Simulation summary

Calculations on cyclo[CH₂CH₂CH₂CH₂CH]* ⟶ cyclo[CH₂CH₂CH₂CHCH]* + H* on TaSi₂(101̄2) with Si termination with harmonic transition-state theory on r²SCAN+rVV10//rev-vdW-DF2 (remark: the same calculation in rev-vdW-DF2 missed its lab check on barriers) yield a log10 kf(200 °C) in s⁻¹ of 2.6, a log10 kf(300 °C) in s⁻¹ of 4.4, a log10 kf(400 °C) in s⁻¹ of 5.6 and a lg(k_rev/s⁻¹) at 300 °C, site-normalised, unit coverages of 5.2.

With r²SCAN, we obtain for an extra Na atom in amorphous SiOₓ with x = 1.75 (charge +1, mean over cells) (remark: not checked against measurements; the glass is a bond-switching model) an effective migration barrier over 10 Å, measured from the lowest site of 0.64 eV.

With r²SCAN+rVV10, we obtain for the reaction O-H* + Si(OH)(OtBu)3 → O-Si(OtBu)3* + H2O (Si(OH)(OtBu)3 = tris(tert-butoxy)(hydroxy)silane) on methylated amorphous SiO₂ with 2.8 × 10¹⁴ Si-CH₃/cm² and 1.4 × 10¹⁴ OH/cm² (SiOCH model) (1.45 nm² cell) (remark: one patch of a glass that a learned potential made; the slab may have a lower form) a Bader atomic charge of the H atom taking part in the reaction, at the transition state of 0.68 e and a Bader atomic charge of the Si atom taking part in the reaction, at the transition state of 3.33 e.

Calculations on the gas-phase dissociation TaH2F2⁺ → TaH2F⁺ + F with ωB97M-V//ωB97X-D3(BJ) (remark: not checked against measurements) yield an energy of dissociation at 0 K of 6.48 eV.

With B2GP-PLYP-D3(BJ)//ωB97X-D3(BJ), we obtain for the gas-phase dissociative electron attachment e⁻ + Co(allyl)(CO)3 → Co(allyl)(CO)2⁻ + CO (remark: not checked against measurements; the double hybrid and the other functionals disagree; spin-contaminated) a thermochemical threshold Eth(0 K) of 2.20 eV.

Calculations on a parallel bilayer of SnSe2 on ZrSe2 sliding from AbC AbC to AbC BcA stacking (sites lettered from the bottom, anions in capitals, strained to a common lattice) with rev-vdW-DF2 (remark: not checked against measurements; sensitive to the choice of valence shells) yield an interlayer binding energy (in AbC AbC stacking) of 19.47 meV/Å², a sliding barrier (out of AbC AbC stacking) of 29.54 meV per unit cell, a sliding barrier per area (out of AbC AbC stacking) of 2.358 meV/Å², a sliding barrier (out of AbC BcA stacking) of 5.65 meV per unit cell and a peak interlayer shear stress (out of AbC AbC stacking) of 435 MPa.

Calculations on the reaction O-H* + MoO2Cl2 → O-MoO2Cl* + HCl (first ligand exchange) on Si(111), with one OH on each top Si atom (1.15 nm² cell) with rev-vdW-DF2//r²SCAN+rVV10 (remark: r2SCAN+rVV10 missed its lab check on barriers) yield an activation energy with respect to the adsorbed reactant of 0.81 eV, an ETS relative to separated reactants of -0.03 eV, a reverse reaction barrier relative to the adsorbed product state of 0.67 eV and an effective energy barrier including the desorption step (largest climb from any state to any later state) of 0.81 eV.

Calculations on the gas-phase DI channel e⁻ + RuO₂F₂ → 2e⁻ + RuOF₂⁺ + O with CCSD(T)//ωB97X-D3(BJ) (remark: not checked against measurements; some of this molecule's thresholds have a large triples correction; a ground state's spin is unsure) yield a thermochemical threshold Eth(0 K) of 14.48 eV.